## TlBiS2 (thallium bismuth disulfide) (space group R-3m)
DFT (r2SCAN) results
lowest q = 0 optical phonon frequency ν_opt (minus sign if imaginary): 38.92 cm⁻¹

## Al2CuIrSc4 (space group R-3m), -1% biaxial strain in the (0001) plane
DFT (PBE) results
lattice parameter a: 4.643 Å
unit-cell edge length c: 23.07 Å
ρ_calc: 5.663 g/cm³
avg. NN distance rNN: 2.843 Å
minimum first-shell distance around Sc: 2.840 Å
longest Sc bond length in the first coordination shell: 2.895 Å

## Al4GaPAs4 (space group R3m), +2% biaxial strain in the (0001) plane
DFT (PBE) results
strain-induced change in total energy: 8.674 meV atom⁻¹
average of the two in-plane principal stresses (tension taken as positive): 2.927 GPa

## GeSi7 (space group R3m), +0.8% biaxial strain in the (0001) plane
GFN1-xTB (tight binding) results
harmonic mean of the directional hole effective masses: 0.303 m₀

## SnGeO2 (space group Cm)
DFT (LDA) results
CBM effective mass: 0.34 m₀

## In3PAs2 (space group Pmm2), +2% biaxial strain in the (001) plane, other dimensions held
GFN1-xTB (tight binding) results
lowest q = 0 optical phonon frequency ν_opt (minus sign if imaginary): 30.32 cm⁻¹

## SrHfO2 (space group R3m)
HSE06@PBE results
computed direct band gap: 1.038 eV

## cubic BaTiO3 (space group Pm-3m), +2% biaxial strain in the (001) plane
DFT (PBEsol) results
CBM effective mass: 0.59 m₀
expt.: BaTiO3 (P4mm): electron mass 6.5 m_e (n-type)